Simulation summary

According to r2SCAN+rVV10, melt-quenched amorphous Zn-Sn-In-O (cation ratio Zn:Sn:In = 73:22:5) (remark: a learned potential made the glass) has a density of 5.959 g/cm³, a Young's modulus of 102 GPa, a mean coordination of the cations of 4.67, a mean bond length of 2.022 Å and a formation energy of -1.62 eV/atom.
According to r2SCAN+D3, amorphous As27Ge14Te59 (remark: a learned potential made the glass) has a formation energy of 0.0889 eV/atom.
According to r2SCAN with HSE06's shift, amorphous Ti76Ge15Ta9 oxide (remark: a learned potential made the glass) has a calculated Tauc gap of 4.12 eV and a refractive index at 633 nm of 2.307.
At the r2SCAN+rVV10 level, melt-quenched amorphous Ge–Te–Se (14 at.% Ge, 67 at.% Te and 19 at.% Se) (remark: a learned potential made the glass) shows a density of 5.279 g/cm³, a Young's modulus of 18.1 GPa, a mean coordination of 2.38, a mean bond length of 2.654 Å and a formation energy of 0.0306 eV/atom.
According to r2SCAN+rVV10, melt-quenched amorphous Ga-Zn-In-O (cation ratio Ga:Zn:In = 49:29:22) (remark: a learned potential made the glass) has a density of 5.775 g/cm³, a Young's modulus of 96.9 GPa, a mean coordination of the cations of 4.72, a mean bond length of 1.987 Å and a formation energy of -1.84 eV/atom.
According to r2SCAN+rVV10, melt-quenched amorphous titanium hafnium aluminum oxide (Hf/(Ti+Hf+Al) = 0.3, Al/(Ti+Hf+Al) = 0.23) (remark: a learned potential made the glass) has a density of 5.618 g/cm³, a Young's modulus of 144 GPa, a mean coordination of the cations of 5.71, a mean bond length of 1.978 Å and a formation energy of -3.41 eV/atom.
According to r2SCAN+D3, amorphous Si12Ge8Se56.8S23.2 (remark: a learned potential made the glass) has a calculated gap without tail states of 1.95 eV.
According to DFT (r2SCAN), melt-quenched amorphous hafnium strontium tantalum oxide (Sr/(Hf+Sr+Ta) = 0.31, Ta/(Hf+Sr+Ta) = 0.11) (remark: a learned potential made the glass) has a static dielectric constant of 16.8.
At the r2SCAN with HSE06's shift level, melt-quenched amorphous zirconium germanium lead oxide (Ge/(Zr+Ge+Pb) = 0.25, Pb/(Zr+Ge+Pb) = 0.09) (remark: a learned potential made the glass) shows a calculated Tauc gap of 4.63 eV and a refractive index at 633 nm of 2.104.
At the r2SCAN with HSE06's shift level, melt-quenched amorphous hafnium aluminum titanium oxide (Al/(Hf+Al+Ti) = 0.17, Ti/(Hf+Al+Ti) = 0.1) (remark: a learned potential made the glass) shows a calculated Tauc gap of 4.24 eV and a refractive index at 633 nm of 2.063.
According to DFT (r2SCAN), melt-quenched amorphous Si₀.₅₈₇C₀.₄₁₃:H (25 at.% H, 2.415 g/cm3) (remark: a learned potential made the glass) has a static dielectric constant of 11.5.
According to r2SCAN with HSE06's shift, amorphous La66Zr34 oxide (remark: a learned potential made the glass) has a calculated Tauc gap of 5.04 eV and a refractive index at 633 nm of 2.097.
According to DFT (r2SCAN), melt-quenched amorphous zirconium lanthanum oxide (La/(Zr+La) = 0.35) (remark: a learned potential made the glass) has a static dielectric constant of 23.6.
According to DFT (r2SCAN), melt-quenched amorphous tin zinc zirconium oxide (Zn/(Sn+Zn+Zr) = 0.3, Zr/(Sn+Zn+Zr) = 0.2) (remark: a learned potential made the glass) has a static dielectric constant of 16.4.
At the r2SCAN+rVV10 level, melt-quenched amorphous aluminum silicon zirconium oxide (Si/(Al+Si+Zr) = 0.3, Zr/(Al+Si+Zr) = 0.2) (remark: a learned potential made the glass) shows a density of 3.404 g/cm³, a Young's modulus of 109 GPa, a mean coordination of the cations of 4.62, a mean bond length of 1.841 Å and a formation energy of -3.19 eV/atom.
According to r2SCAN with HSE06's shift, amorphous Hf55Si34Al11 oxide (remark: a learned potential made the glass) has a calculated Tauc gap of 5.91 eV and a refractive index at 633 nm of 1.832.
According to r2SCAN+rVV10, melt-quenched amorphous titanium bismuth lead tellurium oxide (Ti/(Ti+Bi+Pb+Te) = 0.29, Bi/(Ti+Bi+Pb+Te) = 0.21, Pb/(Ti+Bi+Pb+Te) = 0.19) (remark: a learned potential made the glass) has a density of 6.420 g/cm³, a Young's modulus of 48.6 GPa, a mean coordination of the cations of 5.11, a mean bond length of 2.174 Å and a formation energy of -1.90 eV/atom.
At the DFT (r2SCAN) level, amorphous As18Ge16P7Se59 (remark: a learned potential made the glass) shows a static dielectric constant of 9.45.
At the DFT (r2SCAN) level, melt-quenched amorphous ZrHfBaON (21.3 at.% Zr, 15 at.% Hf, 3.2 at.% Ba, 30.3 at.% O and 30.3 at.% N) (remark: a learned potential made the glass) shows a static dielectric constant of 26.2.
At the hybrid DFT (HSE06) level, melt-quenched amorphous Ga–Ge–Se (15 at.% Ga, 37 at.% Ge and 48 at.% Se) (remark: a learned potential made the glass) shows a calculated gap without tail states of 1.92 eV.
At the DFT (r2SCAN) level, a-Co–Zr (85 at.% Co and 15 at.% Zr) (remark: a learned potential made the glass) shows a density of 8.448 g/cm³, a mean coordination of 12.5, a mean bond length of 2.607 Å and a formation energy of -0.0131 eV/atom.
At the DFT (r2SCAN) level, melt-quenched amorphous hafnium zirconium tantalum titanium oxide (Zr/(Hf+Zr+Ta+Ti) = 0.3, Ta/(Hf+Zr+Ta+Ti) = 0.28, Ti/(Hf+Zr+Ta+Ti) = 0.12) (remark: a learned potential made the glass) shows a static dielectric constant of 20.2.
According to DFT (r2SCAN), a-Ti–Zr–Al (56 at.% Ti, 32 at.% Zr and 12 at.% Al) (remark: a learned potential made the glass) has a density of 5.164 g/cm³, a mean coordination of 12.2, a mean bond length of 2.991 Å and a formation energy of 0.00714 eV/atom.
At the DFT (r2SCAN) level, melt-quenched amorphous silicon aluminum oxide (Al/(Si+Al) = 0.13) (remark: a learned potential made the glass) shows a static dielectric constant of 4.14.
According to r2SCAN+rVV10, melt-quenched amorphous Ga–Ge–Se (23 at.% Ga, 12 at.% Ge and 65 at.% Se) (remark: a learned potential made the glass) has a density of 4.453 g/cm³, a Young's modulus of 23.3 GPa, a mean bond length of 2.411 Å and a formation energy of -0.403 eV/atom.
According to r2SCAN with HSE06's shift, amorphous Ge55Ba45 oxide (remark: a learned potential made the glass) has a calculated Tauc gap of 4.60 eV and a refractive index at 633 nm of 1.781.
At the DFT (r2SCAN) level, melt-quenched amorphous Si:H (46 at.% H, 1.848 g/cm3) (remark: a learned potential made the glass) shows a static dielectric constant of 8.55.
At the r2SCAN with HSE06's shift level, melt-quenched amorphous zirconium yttrium oxide (Y/(Zr+Y) = 0.21) (remark: a learned potential made the glass) shows a calculated Tauc gap of 5.17 eV and a refractive index at 633 nm of 2.150.
According to r2SCAN with HSE06's shift, melt-quenched amorphous P–Se (13 at.% P and 87 at.% Se) (remark: a learned potential made the glass; this method failed a lab check: Tauc gap, between like materials) has a calculated Tauc gap of 1.42 eV.
According to r2SCAN+rVV10, melt-quenched amorphous As–Te–Se (21 at.% As, 27 at.% Te and 52 at.% Se) (remark: a learned potential made the glass) has a density of 4.868 g/cm³, a Young's modulus of 17.5 GPa, a mean coordination of 2.30, a mean bond length of 2.522 Å and a formation energy of 0.0323 eV/atom.
At the hybrid DFT (HSE06) level, amorphous Si70Al24La6 oxynitride with 36% N (remark: a learned potential made the glass) shows a calculated gap with tail states of 4.55 eV.
At the DFT (r2SCAN) level, a-Fe–Ni–Si–B (66 at.% Fe, 16 at.% Ni, 6 at.% Si and 12 at.% B) (remark: a learned potential made the glass) shows a density of 7.454 g/cm³, a mean coordination of 12.3, a mean bond length of 2.496 Å and a formation energy of -0.00683 eV/atom.